First-principles data

Calculations on the Cr3N2(0001) surface (R-3c) (slab thickness = 9.4 Å) with HSE06 (remark: doubtful: it includes the strain energy of another functional's geometry) yield a surface energy of 2.06 J/m^2. With optB86b-vdW+SOC, we obtain for the (100) surface of SrCrNiP2 (I-4m2) (3.8 Å film) (remark: doubtful: it includes the strain energy of another functional's geometry) a surface energy of 1.39 J/m^2. Calculations on the (010) surface of TaMoSi (Ima2) (12.0 Å film) with r²SCAN yield a surface energy of 3.11 J/m^2. With rev-vdW-DF2, we obtain for the Au4Cu(001) surface (I4/mmm) (slab thickness = 9.7 Å) (remark: doubtful: it includes the strain energy of another functional's geometry) a surface energy of 1.19 J/m^2. When Cu0.2Au0.8 (alloy) is measured, the mean surface energy is 1.14 J/m² (1123 K). Calculations on the Sr5Mg(10-10) surface (P-62m) (slab thickness = 18.2 Å) with r²SCAN yield a surface energy of 0.41 J/m^2. Calculations on the Ag2ZrCl6(0001) surface (R-3) (slab thickness = 5.8 Å) with PET-MAD-S 1.6 (machine-learned potential) yield a surface energy of 0.02 J/m^2. With HSEsol, we obtain for the CoSn4(110) surface (Ccce) (slab thickness = 10.9 Å) (remark: doubtful: it includes the strain energy of another functional's geometry) a surface energy of 0.82 J/m^2. Calculations on the ordered Ta0.8Nb0.2Ir(101) surface (P4/mmm) (slab thickness = 11.3 Å) with r2SCAN+SOC (remark: doubtful: it includes the strain energy of another functional's geometry) yield a surface energy of 2.99 J/m^2.